{"compound": "In4AlP2As3(1 0 0) surface", "space_group": "C2, no. 5", "system": "14.0 Å thin film", "method": "PBE", "ionization energy [eV]": 4.3}